{"formula": "CaSc3", "sg": "P-6m2", "xc": "PET-OMAD-S (machine-learned potential)", "stiffness matrix element C44 [GPa]": 16.10, "ν (Hill average)": 0.275, "longitudinal sound velocity vl (polycrystalline) [km s⁻¹]": 4.931, "polycrystalline transverse sound velocity [km s⁻¹]": 2.747, "elastic Debye temperature θD [K]": 305.0}
{"formula": "Mg2CuAlSe4", "sg": "I-42m", "xc": "PET-OMAD-S (machine-learned potential)", "stiffness matrix element C44 [GPa]": 23.96, "ν (Hill average)": 0.345, "longitudinal sound velocity vl (polycrystalline) [km s⁻¹]": 4.508, "polycrystalline transverse sound velocity [km s⁻¹]": 2.193, "elastic Debye temperature θD [K]": 255.6}
{"formula": "V₂Ir₃Si (vanadium iridium silicide)", "sg": "#123", "xc": "SevenNet-l3i5 (machine-learned potential)", "stiffness matrix element C44 [GPa]": 128.5, "ν (Hill average)": 0.343, "longitudinal sound velocity vl (polycrystalline) [km s⁻¹]": 5.684, "polycrystalline transverse sound velocity [km s⁻¹]": 2.776, "elastic Debye temperature θD [K]": 387.2}
{"formula": "Y-Ag-Zn-Al compound YAgZnAl₂", "sg": "#107", "xc": "PET-MAD-S 1.6 (machine-learned potential)", "stiffness matrix element C44 [GPa]": 49.40, "ν (Hill average)": 0.315, "longitudinal sound velocity vl (polycrystalline) [km s⁻¹]": 4.879, "polycrystalline transverse sound velocity [km s⁻¹]": 2.538, "elastic Debye temperature θD [K]": 316.6}
{"formula": "Y₃As₂ (yttrium arsenide)", "sg": "#166", "xc": "PET-OMat-S (machine-learned potential)", "stiffness matrix element C44 [GPa]": 26.67, "ν (Hill average)": 0.263, "longitudinal sound velocity vl (polycrystalline) [km s⁻¹]": 4.379, "polycrystalline transverse sound velocity [km s⁻¹]": 2.482, "elastic Debye temperature θD [K]": 271.0}
{"formula": "ZnIn₂GeO₆", "sg": "#146", "xc": "MACE-MPA-0 (machine-learned potential)", "stiffness matrix element C44 [GPa]": 41.39, "ν (Hill average)": 0.270, "longitudinal sound velocity vl (polycrystalline) [km s⁻¹]": 5.087, "polycrystalline transverse sound velocity [km s⁻¹]": 2.855, "elastic Debye temperature θD [K]": 416.5}
{"formula": "MoTa₂VC₃ (molybdenum tantalum vanadium carbide)", "sg": "#160", "xc": "SevenNet-0 (machine-learned potential)", "stiffness matrix element C44 [GPa]": 77.70, "ν (Hill average)": 0.319, "longitudinal sound velocity vl (polycrystalline) [km s⁻¹]": 5.048, "polycrystalline transverse sound velocity [km s⁻¹]": 2.601, "elastic Debye temperature θD [K]": 381.8}
{"formula": "MgCuZn2", "sg": "P63/mmc", "xc": "PET-MAD-S 1.6 (machine-learned potential)", "stiffness matrix element C44 [GPa]": 35.69, "ν (Hill average)": 0.321, "longitudinal sound velocity vl (polycrystalline) [km s⁻¹]": 4.473, "polycrystalline transverse sound velocity [km s⁻¹]": 2.298, "elastic Debye temperature θD [K]": 308.5}
{"formula": "V₃Mo₃Al₂C₄ (vanadium molybdenum aluminum carbide)", "sg": "#156", "xc": "PET-MAD-S 1.6 (machine-learned potential)", "stiffness matrix element C44 [GPa]": 144.3, "ν (Hill average)": 0.213, "longitudinal sound velocity vl (polycrystalline) [km s⁻¹]": 7.707, "polycrystalline transverse sound velocity [km s⁻¹]": 4.654, "elastic Debye temperature θD [K]": 675.1}
{"formula": "MgTlO6Br", "sg": "P312", "xc": "MACE-MPA-0 (machine-learned potential)", "stiffness matrix element C44 [GPa]": 33.39, "ν (Hill average)": 0.332, "longitudinal sound velocity vl (polycrystalline) [km s⁻¹]": 5.171, "polycrystalline transverse sound velocity [km s⁻¹]": 2.593, "elastic Debye temperature θD [K]": 376.3}
{"formula": "MgIn₂SiO₆", "sg": "#148", "xc": "PBE0", "stiffness matrix element C44 [GPa]": 85.13, "maximum zone-centre vibrational frequency of the computational cell [cm⁻¹]": 751.0, "ν (Hill average)": 0.242, "longitudinal sound velocity vl (polycrystalline) [km s⁻¹]": 6.927, "polycrystalline transverse sound velocity [km s⁻¹]": 4.040, "elastic Debye temperature θD [K]": 615.5}
{"formula": "V₄As₂CN", "sg": "#164", "xc": "PET-OMAD-S (machine-learned potential)", "stiffness matrix element C44 [GPa]": 146.8, "ν (Hill average)": 0.277, "longitudinal sound velocity vl (polycrystalline) [km s⁻¹]": 7.088, "polycrystalline transverse sound velocity [km s⁻¹]": 3.936, "elastic Debye temperature θD [K]": 578.8}